## α-cristobalite SiO2(101) with 4.9 single silanols per nm², reaction O-AlMe(OiPr)* + NH3 → O-Al(NH2)(OiPr)* + CH4 (co-reactant's ligand exchange; following O-H* + AlMe2(OiPr) → O-AlMe(OiPr)* + CH4; the grafted Al is bonded to one O and one OH of the surface), 1.63 nm² cell
ωB97M-V//r2SCAN+rVV10 results
remark: r2SCAN+rVV10 missed its lab check on barriers
surface reaction barrier from the adsorbed reactant, E_act: 1.76 eV
TS energy vs. separated reactants: 0.96 eV
activation energy of the reverse reaction starting from the adsorbed products: 1.78 eV

## H/Si(001)-(2×1), H-covered everywhere but the reaction site, reaction PH3(g) → PH2* + H* (dissociative adsorption) at neighbouring atoms of two dimers in one row (bare Si and bare Si), 2.36 nm² surface cell
RPBE//r2SCAN+rVV10 results
remark: r2SCAN+rVV10 missed its lab check on barriers
surface reaction barrier from the adsorbed reactant, E_act: 0.07 eV
TS energy vs. separated reactants: -0.54 eV
ΔE‡_rev: 1.61 eV